{"compound": "monoclinic (P21/c) ZrO2 with Al on 6.25% of the cation sites and H on 3.12% of the anion sites", "system": "stress-free, one quasi-random Zr30Al2O62H2 cell", "method": "r²SCAN+rVV10", "effective coordination number of H": 2.2, "mean bond length of H [Å]": 2.063}
{"compound": "freestanding (101)-oriented nonpolar Pbcn HfO2 thin film with a thickness of 8 cation layers", "system": "H2O adsorbed on both surfaces at 2 per 41 Å² each, indexed to lattice parameters 4.9, 5.7 and 5.2 Å", "method": "r²SCAN+rVV10", "remark": "not checked against measurements", "mean bond length of O bound to 3 cations (at the surface) [Å]": 2.14, "mean Bader charge of O bound to 3 cations (at the surface) [e]": -1.32, "mean bond length of OH bound to 1 cation (at the surface) [Å]": 1.98, "mean Bader charge of OH bound to 1 cation (at the surface) [e]": -0.66, "mean bond length of OH bound to 2 cations (at the surface) [Å]": 2.18, "mean Bader charge of OH bound to 2 cations (at the surface) [e]": -0.70}
{"compound": "Ti at the symmetric Σ11 (332)[1-10] tilt GB in face-centered cubic Cu", "system": "on Cu sites, solute coverage 0.83 atoms/nm²", "method": "LAK + Landauer transport", "remark": "the same calculation in r2SCAN missed its lab check on pure metals' clean boundaries; may not be converged", "specific resistance added to the clean boundary's [fΩ m²]": 0.101, "specific resistance [fΩ m²]": 0.287, "mean electron reflection probability [%]": 24.3, "Landauer conductance per area [×10¹⁵ S/m²]": 0.8475}
{"compound": "Fd-3m Si_(1−x)Cd_x with x = 0.781% (3.9×10²⁰ substitutional Cd atoms per cm³)", "system": "periodic charge-neutral doping, pristine r2SCAN lattice constants, SOC not included", "method": "TASK on r²SCAN geometries", "remark": "not checked against measurements; its carriers are neither clearly free nor bound; the valence band edge is ill-defined", "shift on doping of the lowest level into which the valence band edge splits (minority spin) [eV]": -0.210, "spectral weight of the lowest level into which the valence band edge splits (minority spin) [%]": 59, "shift on doping of the second-lowest level into which the valence band edge splits (minority spin) [eV]": 0.484, "spectral weight of the second-lowest level into which the valence band edge splits (minority spin) [%]": 39}
{"compound": "beta-Ga2O3", "system": "Ge–Mg complex (Ge_{Ga}–Mg_{Ga}), charge +1, spin 1/2, on the Ga site with 4 O at a mean 1.84 Å and the Ga site with 6 O at a mean 2.00 Å, about C1 symmetry, nucleus: Ga with 4 O at 1.82 to 1.90 Å, 1.9 Å from the atom with the most spin, the higher in isotropic coupling's size of 2 such", "method": "r²SCAN on HSE06 geometries", "remark": "the isotropic part lacks core polarization; in a test radical the isotropic part was over 25% off the all-electron value", "isotropic ⁶⁹Ga hyperfine coupling a [MHz]": -59.1, "axial ⁶⁹Ga hyperfine coupling b (A∥ = a + 2b) [MHz]": -1.08}
{"compound": "c-Si", "system": "Ge–Te complex (Ge_{Si}–Te_{Si}), charge +1, spin 1/2, about C3v symmetry, nucleus: Si with 4 Si at 2.36 Å, 4.47 Å from the atom with the most spin, mean of 3 alike", "method": "DFT-HSE06", "remark": "probably depends on the cell's size; sensitive to the k-mesh; the isotropic part lacks core polarization", "principal ²⁹Si hyperfine value (smallest in size) [MHz]": -15.0, "principal ²⁹Si hyperfine value (middle in size) [MHz]": -15.3, "principal ²⁹Si hyperfine value (largest in size) [MHz]": -15.4}
{"compound": "gaseous BH2Ph", "system": "name: phenylborane", "method": "binary-encounter-Bethe (BEB) theory on G0W0 levels//ωB97X-D3(BJ)", "remark": "not checked against measurements", "total electron-impact ionization cross section at 10 eV [Å²]": 0.143, "total electron-impact ionization cross section at 12 eV [Å²]": 0.818, "total electron-impact ionization cross section at 15 eV [Å²]": 2.67, "total electron-impact ionization cross section at 20 eV [Å²]": 6.32, "total electron-impact ionization cross section at 30 eV [Å²]": 11.7, "total electron-impact ionization cross section at 50 eV [Å²]": 15.8}
{"compound": "monoclinic ZrO2", "space_group": "P21/c", "system": "Cl on O's site next to interstitial F, charge -1, spin 1/2, on the O site with 3 Zr at a mean 2.09 Å, about C1 symmetry, nucleus: Cl with 4 Zr at 2.48 to 2.85 Å, 5 O at 2.54 to 2.82 Å and 1 F at 2.55 Å, part of the defect, 2.48 Å from the atom with the most spin", "method": "DFT-HSE06", "remark": "the isotropic part lacks core polarization; in a test radical the isotropic part was over 25% off the all-electron value", "principal ³⁵Cl hyperfine value (smallest in size) [MHz]": -3.52, "principal ³⁵Cl hyperfine value (middle in size) [MHz]": -3.78, "principal ³⁵Cl hyperfine value (largest in size) [MHz]": -5.26}
{"compound": "bare Pt(111) surface", "system": "ordered monolayer of the amine C12H27N (R-NH2 → RNH2*, R = dodecyl), molecular coverage 4.28 nm⁻², 2 per periodic cell", "method": "rev-vdW-DF2", "number of gauche bonds in the tails [per cell]": 0, "mean number of bonds to the surface [per molecule]": 1, "mean bond length from the molecule's N to the surface's Pt [Å]": 2.17}
{"compound": "the reaction CH3CH2CHC* → CH3CHCHC* + H* on Al/Cu-terminated η2-CuAl(001) (axes b < c < a)", "method": "harmonic transition-state theory on rev-vdW-DF2", "remark": "this method missed its lab check on barriers", "log10 of the forward rate constant in s⁻¹ (200 °C)": 2.9, "log10 of the forward rate constant in s⁻¹ (300 °C)": 4.6, "log10 of the forward rate constant in s⁻¹ (400 °C)": 5.8, "log10 of the backward rate constant in s⁻¹ (300 °C, per site at unit coverages)": 5.0}
{"compound": "α-cristobalite SiO2(101) surface with 4.9 single silanol groups per nm²", "system": "band of the rock of CH3 bonded to In (the lower in wavenumber of 2 such; 2 modes per cell) at the reacting site after the step Hf-O-H* + InMe3 → Hf-O-InMe2* + CH4 (earlier: HfCl4 binds at O-H and loses Cl as HCl, then H2O replaces the grafted group's Cl with OH, releasing HCl (three times)), 1.6 nm² per periodic cell", "method": "rev-vdW-DF2", "remark": "not checked against measurements; the product may have lower forms; less sure, as it couples to atoms that were held", "infrared intensity (per cell, field normal to the surface) [km/mol]": 3.0}
{"compound": "a-InGaZnO (In:Ga:Zn = 3:2:1)", "system": "O atom (bonded to 2 In, 1 Ga and 1 Zn; 3.76 Å from the defect) at interstitial H (charge -1; as a hydroxyl; nearest metals Ga at 2.4 Å, In at 2.7 Å, Ga at 2.8 Å, Ga at 3.0 Å and Ga at 3.0 Å)", "method": "DFT-r2SCAN", "remark": "not checked against measurements; a learned potential made the glass; metals trap two of the electrons, and in HSE06 such forms are almost never as stable as charge +1; without the cell's charged background, about 0.2 eV higher per unit of positive charge; with the core hole its sign may differ", "initial-state O 1s binding-energy shift (relative to its element's mean in the defect-free film) [eV]": 0.21, "initial-state O 1s binding-energy shift (relative to the same atom without the defect) [eV]": 0.20}
{"compound": "a-InGaZnO (In:Ga:Zn = 1:3:6)", "system": "O atom (bonded to 2 Ga and 2 Zn; 3.05 Å from the defect) at an O vacancy (charge +2; the missing O was bonded to 1 Ga and 3 Zn; nearest metals Zn at 1.7 Å, Ga at 2.3 Å, Ga at 2.6 Å, Zn at 2.8 Å and Zn at 2.8 Å)", "method": "DFT-r2SCAN", "remark": "such values missed their lab check; a learned potential made the glass; includes a lasting rearrangement of the glass; the sign means little, as η is near 1", "quadrupole coupling C_Q of ¹⁷O [MHz]": -1.74, "field-gradient asymmetry η": 0.98}
{"compound": "hydroxylated α-Al2O3(0001) surface (15.3 bridging OH nm⁻²)", "system": "reaction O-H* + SiMe3(OMe) → O-SiMe3* + MeOH (first ligand exchange), in-plane supercell area 1.37 nm²", "method": "r²SCAN+rVV10", "remark": "this method missed its lab check on barriers; the path ends above the lowest product, and the step's own rise may be far lower", "overall barrier (largest rise from any state to a later one, desorption included) [eV]": 2.31}
{"compound": "a-GaZnO (Ga:Zn = 1:1)", "system": "O atom (bonded to 2 Ga and 1 Zn; 2.63 Å from the defect) at an O vacancy holding two H (charge 0; as two H on metals; the missing O was bonded to 2 Ga and 1 Zn; nearest metals Ga at 1.8 Å, Zn at 2.0 Å, Zn at 3.0 Å, Zn at 3.1 Å and Ga at 3.2 Å)", "method": "DFT-r2SCAN", "remark": "such values missed their lab check; a learned potential made the glass; includes a lasting rearrangement of the glass", "quadrupole coupling C_Q of ¹⁷O [MHz]": 5.50, "field-gradient asymmetry η": 0.29}
{"compound": "rock-salt MgO with 1 Ge on Mg sites and 1 Mg vacancy in a 16-formula-unit supercell", "system": "lowest-energy configuration found, relaxed to zero stress, space group I4/mmm", "method": "DFT-PBEsol", "remark": "not checked against measurements", "lowest zone-center optical phonon (31-atom cell, no LO-TO splitting) [cm-1]": 188, "highest zone-center optical phonon (31-atom cell, no LO-TO splitting) [cm-1]": 623}